AgAlSi₂O₆ (No. 15) by r2SCAN shifted to the HSE06 gap → direct absorption edge (α = 1 μm⁻¹) 4.94 eV, calculated excess of the optical onset over the energy gap 0.76 eV, direct absorption edge (α = 10 μm⁻¹) 7.38 eV, absorption coefficient at 589 nm from direct transitions 0.00 per μm, photovoltaic efficiency limit of a 0.5 μm film from direct optical transitions 0.0 %
Cs₂Pu₃O₈(SeO₃)₂ (No. 2) by r2SCAN shifted to the HSE06 gap → direct absorption edge (α = 1 μm⁻¹) 2.87 eV, calculated excess of the optical onset over the energy gap 0.13 eV, direct absorption edge (α = 10 μm⁻¹) 3.00 eV, absorption coefficient at 589 nm from direct transitions 0.00 per μm, photovoltaic efficiency limit of a 0.5 μm film from direct optical transitions 5.8 %
Ra₃SrZn₂W₂O₁₂ (No. 160) by r2SCAN shifted to the HSE06 gap → direct absorption edge (α = 1 μm⁻¹) 4.76 eV, calculated excess of the optical onset over the energy gap 0.29 eV, direct absorption edge (α = 10 μm⁻¹) 4.91 eV, absorption coefficient at 589 nm from direct transitions 0.00 per μm, photovoltaic efficiency limit of a 0.5 μm film from direct optical transitions 0.0 %
RbNaZnBr4 (P21/m) by r2SCAN+rVV10 shifted to the HSE06 gap → direct absorption edge (α = 1 μm⁻¹) 4.96 eV, calculated excess of the optical onset over the energy gap 0.07 eV, direct absorption edge (α = 10 μm⁻¹) 5.76 eV, absorption coefficient at 589 nm from direct transitions 0.00 per μm, photovoltaic efficiency limit of a 0.5 μm film from direct optical transitions 0.0 %
PN₂H (phospham) (No. 19) by r2SCAN shifted to the HSE06 gap → direct absorption edge (α = 1 μm⁻¹) 6.35 eV, calculated excess of the optical onset over the energy gap 0.08 eV, direct absorption edge (α = 10 μm⁻¹) 7.21 eV, absorption coefficient at 589 nm from direct transitions 0.00 per μm, photovoltaic efficiency limit of a 0.5 μm film from direct optical transitions 0.0 %
Ba2U2O7 (Imma) by r2SCAN+U shifted to the HSE06 gap → direct absorption edge (α = 1 μm⁻¹) 4.91 eV, calculated excess of the optical onset over the energy gap 1.40 eV, direct absorption edge (α = 10 μm⁻¹) 5.45 eV, absorption coefficient at 589 nm from direct transitions 0.00 per μm, photovoltaic efficiency limit of a 0.5 μm film from direct optical transitions 0.1 %
Na8Si7O18 (R-3m) by r2SCAN shifted to the HSE06 gap → direct absorption edge (α = 1 μm⁻¹) 6.71 eV, calculated excess of the optical onset over the energy gap 0.21 eV, direct absorption edge (α = 10 μm⁻¹) 8.20 eV, absorption coefficient at 589 nm from direct transitions 0.00 per μm, photovoltaic efficiency limit of a 0.5 μm film from direct optical transitions 0.0 %
TlReO₄ (thallium perrhenate) (No. 14) by r2SCAN shifted to the HSE06 gap → direct absorption edge (α = 1 μm⁻¹) 4.26 eV, calculated excess of the optical onset over the energy gap 0.00 eV, direct absorption edge (α = 10 μm⁻¹) 4.28 eV, absorption coefficient at 589 nm from direct transitions 0.00 per μm, photovoltaic efficiency limit of a 0.5 μm film from direct optical transitions 0.0 %
NaCa₂GaF₈ (No. 65) by r2SCAN shifted to the HSE06 gap → direct absorption edge (α = 1 μm⁻¹) 8.73 eV, calculated excess of the optical onset over the energy gap 0.16 eV, direct absorption edge (α = 10 μm⁻¹) 9.43 eV, absorption coefficient at 589 nm from direct transitions 0.00 per μm, photovoltaic efficiency limit of a 0.5 μm film from direct optical transitions 0.0 %
Cs₂B₁₂Cl₁₂ (cesium dodecachlorododecaborate) (No. 148) by r2SCAN shifted to the HSE06 gap → direct absorption edge (α = 1 μm⁻¹) 6.17 eV, calculated excess of the optical onset over the energy gap 1.74 eV, direct absorption edge (α = 10 μm⁻¹) 6.91 eV, absorption coefficient at 589 nm from direct transitions 0.00 per μm, photovoltaic efficiency limit of a 0.5 μm film from direct optical transitions 0.0 %
Cs₃As₅O₉ (No. 157) by r2SCAN shifted to the HSE06 gap → direct absorption edge (α = 1 μm⁻¹) 4.61 eV, calculated excess of the optical onset over the energy gap 0.15 eV, direct absorption edge (α = 10 μm⁻¹) 4.96 eV, absorption coefficient at 589 nm from direct transitions 0.00 per μm, photovoltaic efficiency limit of a 0.5 μm film from direct optical transitions 0.0 %
Li2CuP4O12 (P-1) by r2SCAN shifted to the HSE06 gap → direct absorption edge (α = 1 μm⁻¹) 4.75 eV, calculated excess of the optical onset over the energy gap 0.40 eV, direct absorption edge (α = 10 μm⁻¹) 5.16 eV, absorption coefficient at 589 nm from direct transitions 0.00 per μm, photovoltaic efficiency limit of a 0.5 μm film from direct optical transitions 0.0 %
KBiCdBr6 (P-31c) by r2SCAN+rVV10 shifted to the HSE06 gap → direct absorption edge (α = 1 μm⁻¹) 4.54 eV, calculated excess of the optical onset over the energy gap 0.15 eV, direct absorption edge (α = 10 μm⁻¹) 4.55 eV, absorption coefficient at 589 nm from direct transitions 0.00 per μm, photovoltaic efficiency limit of a 0.5 μm film from direct optical transitions 0.0 %
serrabrancaite (MnPO₄·H₂O) by r2SCAN+U shifted to the HSE06 gap → direct absorption edge (α = 1 μm⁻¹) 3.93 eV, calculated excess of the optical onset over the energy gap 0.10 eV, direct absorption edge (α = 10 μm⁻¹) 4.61 eV, absorption coefficient at 589 nm from direct transitions 0.00 per μm, photovoltaic efficiency limit of a 0.5 μm film from direct optical transitions 0.1 %
Rb₂CdSnCl₆ (No. 148) by r2SCAN+rVV10 shifted to the HSE06 gap → direct absorption edge (α = 1 μm⁻¹) 3.61 eV, calculated excess of the optical onset over the energy gap 0.65 eV, direct absorption edge (α = 10 μm⁻¹) 3.61 eV, absorption coefficient at 589 nm from direct transitions 0.00 per μm, photovoltaic efficiency limit of a 0.5 μm film from direct optical transitions 0.7 %
EuNiF₅ (No. 15) by r2SCAN+U shifted to the HSE06 gap → direct absorption edge (α = 1 μm⁻¹) 3.36 eV, calculated excess of the optical onset over the energy gap 0.03 eV, direct absorption edge (α = 10 μm⁻¹) 3.42 eV, absorption coefficient at 589 nm from direct transitions 0.00 per μm, photovoltaic efficiency limit of a 0.5 μm film from direct optical transitions 1.4 %
K3H2At3 (P-1) by r2SCAN+rVV10 shifted to the HSE06 gap → direct absorption edge (α = 1 μm⁻¹) 4.32 eV, calculated excess of the optical onset over the energy gap 0.04 eV, direct absorption edge (α = 10 μm⁻¹) 4.69 eV, absorption coefficient at 589 nm from direct transitions 0.00 per μm, photovoltaic efficiency limit of a 0.5 μm film from direct optical transitions 0.0 %
Rb₃Ca₂HgF₉ (No. 164) by r2SCAN shifted to the HSE06 gap → direct absorption edge (α = 1 μm⁻¹) 7.01 eV, calculated excess of the optical onset over the energy gap 1.31 eV, direct absorption edge (α = 10 μm⁻¹) 7.17 eV, absorption coefficient at 589 nm from direct transitions 0.00 per μm, photovoltaic efficiency limit of a 0.5 μm film from direct optical transitions 0.0 %
C₁₂H₉N₃O₂S (No. 2) by r2SCAN+rVV10 shifted to the HSE06 gap → direct absorption edge (α = 1 μm⁻¹) 3.93 eV, calculated excess of the optical onset over the energy gap 0.08 eV, direct absorption edge (α = 10 μm⁻¹) 3.96 eV, absorption coefficient at 589 nm from direct transitions 0.00 per μm, photovoltaic efficiency limit of a 0.5 μm film from direct optical transitions 0.1 %
K₅Cl₄F (No. 139) by r2SCAN+rVV10 shifted to the HSE06 gap → direct absorption edge (α = 1 μm⁻¹) 6.44 eV, calculated excess of the optical onset over the energy gap 0.13 eV, direct absorption edge (α = 10 μm⁻¹) 7.47 eV, absorption coefficient at 589 nm from direct transitions 0.00 per μm, photovoltaic efficiency limit of a 0.5 μm film from direct optical transitions 0.0 %
NaLiCO₃ (lithium sodium carbonate) (No. 1) by r2SCAN shifted to the HSE06 gap → direct absorption edge (α = 1 μm⁻¹) 7.46 eV, calculated excess of the optical onset over the energy gap 0.82 eV, direct absorption edge (α = 10 μm⁻¹) 8.39 eV, absorption coefficient at 589 nm from direct transitions 0.00 per μm, photovoltaic efficiency limit of a 0.5 μm film from direct optical transitions 0.0 %
Sr₃HfTi₂O₉ (No. 164) by r2SCAN shifted to the HSE06 gap → direct absorption edge (α = 1 μm⁻¹) 4.15 eV, calculated excess of the optical onset over the energy gap 0.36 eV, direct absorption edge (α = 10 μm⁻¹) 4.45 eV, absorption coefficient at 589 nm from direct transitions 0.00 per μm, photovoltaic efficiency limit of a 0.5 μm film from direct optical transitions 0.0 %
Cs₃PbCd₂Cl₉ (No. 164) by r2SCAN+rVV10 shifted to the HSE06 gap → direct absorption edge (α = 1 μm⁻¹) 4.24 eV, calculated excess of the optical onset over the energy gap 1.11 eV, direct absorption edge (α = 10 μm⁻¹) 4.31 eV, absorption coefficient at 589 nm from direct transitions 0.00 per μm, photovoltaic efficiency limit of a 0.5 μm film from direct optical transitions 0.0 %
CuGaIBr₃ (No. 1) by r2SCAN+rVV10 shifted to the HSE06 gap → direct absorption edge (α = 1 μm⁻¹) 3.34 eV, calculated excess of the optical onset over the energy gap 0.09 eV, direct absorption edge (α = 10 μm⁻¹) 3.74 eV, absorption coefficient at 589 nm from direct transitions 0.00 per μm, photovoltaic efficiency limit of a 0.5 μm film from direct optical transitions 2.1 %